| Crystal | Symmetry | System | Theory | Result |
|---|---|---|---|---|
| CdGeN2 | Pna21 | (010) surface, 10.3 Å film | HSEsol+SOC | electron affinity χ 4.3 eV |
| Sr3Pd2As3 | Cmcm | (001) face, 7.9 Å thick layer | r2SCAN meta-GGA | electronic DOS in a window of about ±0.2 eV centered on the Fermi energy 0.704 states/eV per atom |